Calculated properties

Within r2SCAN, an O atom (bonded to 4 In; 2.74 Å from the defect) at an O vacancy holding two H (charge 0; as two H on metals; the missing O was bonded to 3 In and 1 Zn; nearest metals In at 2.1 Å, In at 2.1 Å, In at 2.1 Å, In at 3.3 Å and In at 3.8 Å) in a-InGaZnO (In:Ga:Zn = 4:1:1) (remark: not checked against measurements; a learned potential made the glass; includes a lasting rearrangement of the glass; with the core hole its sign may differ) is found to have an initial-state contribution to the O 1s binding energy shift from the average over O atoms in the defect-free film of 0.31 eV and an O 1s BE shift (initial state only, same atom, defective minus pristine) of -0.05 eV.
initially bare α-quartz SiO2(0001), closed by siloxane bridges, after replacing 3.5 O per nm² by 2 Cl each (1.44 nm² cell) was studied in r²SCAN+rVV10 (remark: a rebuilt layer, which a real surface needn't reach; from a provisional projection), where its avg. ICOHP (Si–O back bonds, intact), before modification, surface Si binding 1 added Cl equals -9.12 eV and its mean ICOHP of remaining silicon–oxygen back bonds after the modification at surface Si attached to 1 added Cl equals -8.87 eV.
Within B2GP-PLYP-D3(BJ)//ωB97X-D3(BJ), the gas-phase dissociation GeH2Et → GeHEt + H (remark: not checked against measurements) is found to have a bond cleavage energy at 0 K of 2.35 eV.
Within r²SCAN+rVV10//rev-vdW-DF2, bond scission in COOH* to give CO* and OH* on NiSi(010) with a mixed Ni–Si termination (axis convention b < a < c) (remark: the same calculation in rev-vdW-DF2 missed its lab check; the saddle is mainly another motion than the bond's breaking) is found to have a transition-state energy relative to the adsorbed reactant of 0.75 eV.
Hf on Al's site in α-Al2O3 (R-3c) (net spin 1 μB at charge 0 and 0 μB at charge -1) was studied in HSE06, where its offset ΔQ of the potential energy curve minima for charge states 0 and -1 equals 5.15 amu^½ Å and its largest shift in atomic position between the relaxed 0 and -1 charge states equals 0.89 Å.
amorphous Ti42Si8N50 with one Ti atom replaced by Mo (averaged over sites) was studied in r2SCAN (remark: not checked against measurements; a learned potential made the glass), where its E_sub (vs. bulk Mo and bulk Ti) equals 2.40 eV.
Within B3LYP-D4/C-PCM, the first transition state (TS1) in the aqueous reaction of F⁻ with InF2(H2O)-OIn(OH)2(H2O) (In2O3 model cluster, In-O scission) (3 further explicit waters, etchant at 1 mol/L, a path on which the metal first binds the new group; at this point: In-F forms) is found to have a r(In–O_leaving) of 2.181 Å, a modulus of the imaginary frequency ω_i of 92 cm⁻¹, an In-F distance (forming bond) of 2.983 Å and an attack angle relative to the bond to the leaving group of 82 deg.
Vanadium (V, which isn't a vacancy) on Si's site in beta-Si3N4 (P63/m) was studied in HSE06 (remark: this method missed its lab check on levels), where its 300 K emission peak width (FWHM) for capture of a CBM electron by the 0 charge state equals 0.74 eV.